DFT results

1. LiNi(CO₃)(SO₄) (P2₁): r2SCAN+U shifted to the HSE06 gap long-wavelength refractive index 1.84, high-frequency dielectric constant 3.38, n(589 nm) 2.30, long-wavelength birefringence 0.519, double refraction for 589 nm light 1.295, direct optical absorption onset E_onset at 1 μm⁻¹ 2.14 eV
2. RbKGeSe₂S (C2/m): r2SCAN+rVV10 shifted to the HSE06 gap long-wavelength refractive index 2.08, high-frequency dielectric constant 4.33, n(589 nm) 2.19, long-wavelength birefringence 0.106, double refraction for 589 nm light 0.110, direct optical absorption onset E_onset at 1 μm⁻¹ 2.99 eV
3. NaCdBr₃ (R3̄): r2SCAN+rVV10 shifted to the HSE06 gap long-wavelength refractive index 1.86, high-frequency dielectric constant 3.48, n(589 nm) 1.91, long-wavelength birefringence 0.011, double refraction for 589 nm light 0.012, V_d 27
4. Cu₂SiTe₂Se (Cmc2₁): r2SCAN shifted to the HSE06 gap long-wavelength refractive index 3.32, high-frequency dielectric constant 11.0, n(589 nm) 3.38, long-wavelength birefringence 0.281, double refraction for 589 nm light 0.432, direct optical absorption onset E_onset at 1 μm⁻¹ 1.29 eV
5. BiCmO₂Cl₂ (P4mm): r2SCAN shifted to the HSE06 gap long-wavelength refractive index 2.21, high-frequency dielectric constant 4.90, n(589 nm) 2.28, long-wavelength birefringence 0.072, double refraction for 589 nm light 0.077, V_d 26
6. Ac2BrF5 (Immm): r2SCAN shifted to the HSE06 gap long-wavelength refractive index 1.66, high-frequency dielectric constant 2.74, n(589 nm) 1.67, long-wavelength birefringence 0.055, double refraction for 589 nm light 0.060, V_d 57
7. TlPbRhF₆ (P3̄1c): r2SCAN shifted to the HSE06 gap long-wavelength refractive index 1.71, high-frequency dielectric constant 2.94, n(589 nm) 1.75, long-wavelength birefringence 0.038, double refraction for 589 nm light 0.039, V_d 29
8. C₁₂H₃₀IKN₆O₆ (R3̄): r2SCAN+rVV10 shifted to the HSE06 gap long-wavelength refractive index 1.61, high-frequency dielectric constant 2.59, n(589 nm) 1.63, long-wavelength birefringence 0.007, double refraction for 589 nm light 0.007, V_d 46
9. CsCdBr₂F (P4/mmm): r2SCAN+rVV10 shifted to the HSE06 gap long-wavelength refractive index 1.83, high-frequency dielectric constant 3.33, n(589 nm) 1.87, long-wavelength birefringence 0.123, double refraction for 589 nm light 0.144, V_d 26
10. CuInHfSe₃ (Cmcm): r2SCAN shifted to the HSE06 gap long-wavelength refractive index 3.36, high-frequency dielectric constant 11.3, n(589 nm) 3.91, long-wavelength birefringence 0.193, double refraction for 589 nm light 0.620, direct optical absorption onset E_onset at 1 μm⁻¹ 1.24 eV
11. C₂₈H₂₈CuN₂O₈ (P1̄): r2SCAN+rVV10 shifted to the HSE06 gap long-wavelength refractive index 1.72, high-frequency dielectric constant 2.97, n(589 nm) 1.76, long-wavelength birefringence 0.215, double refraction for 589 nm light 0.236, V_d 26
12. MgP₄ (P4₁2₁2): r2SCAN shifted to the HSE06 gap long-wavelength refractive index 3.00, high-frequency dielectric constant 8.98, n(589 nm) 3.46, long-wavelength birefringence 0.035, double refraction for 589 nm light 0.000, direct optical absorption onset E_onset at 1 μm⁻¹ 2.14 eV
13. SrZnO₂ (I4̄2d): r2SCAN shifted to the HSE06 gap long-wavelength refractive index 1.89, high-frequency dielectric constant 3.57, n(589 nm) 1.93, long-wavelength birefringence 0.071, double refraction for 589 nm light 0.070, V_d 31
14. LiInTeSe (I2₁2₁2₁): r2SCAN+rVV10 shifted to the HSE06 gap long-wavelength refractive index 2.48, high-frequency dielectric constant 6.14, n(589 nm) 2.74, long-wavelength birefringence 0.030, double refraction for 589 nm light 0.043, direct optical absorption onset E_onset at 1 μm⁻¹ 2.42 eV
15. Ba7H12At2 (P-6): r2SCAN shifted to the HSE06 gap long-wavelength refractive index 2.04, high-frequency dielectric constant 4.16, n(589 nm) 2.12, long-wavelength birefringence 0.013, double refraction for 589 nm light 0.022, V_d 17
16. CdSb₂H₄F₁₆ (P1̄): r2SCAN+rVV10 shifted to the HSE06 gap long-wavelength refractive index 1.44, high-frequency dielectric constant 2.06, n(589 nm) 1.44, long-wavelength birefringence 0.033, double refraction for 589 nm light 0.034, V_d 86